Calculations on the complex formed by a titanium monovacancy and a fluorine substitutional on oxygen in rutile (TiO2) with HSE06 (remark: sensitive to the host's soft mode; the host may rearrange around F_O–v_Ti(+1); F_O–v_Ti can rearrange into a lower defect) yield a magnetic moment (q = +1) of 2 μB.